Simulation summary

We ran MVS on Ti2Ta2NbWCo2 [P-4m2, #115] (1 + 1 superlattice) and found that its theoretical band gap is 0.00 eV.
We ran r²SCAN on RhAuCd2In2 [P4/mmm] (4 + 4 superlattice) and found that its theoretical band gap is 0.00 eV.